First-principles data

Within DFT (LDA), Mn2Rh4AlSi [P4/mmm] (remark: doubtful: it includes the strain energy of another functional's geometry) is found to have an energy of mixing from MnRh2Al and MnRh2Si in the Fm-3m structure of -24.38 meV/atom.